DFT results

DFT-r2SCAN run on Mg4IrCuGe2 (P-6m2) finished: calculated band gap = 0.0 eV
r2SCAN0 run on Bi1 Cs2 La1 S4 (P2/m) finished: calculated lowest direct bandgap = 3.763 eV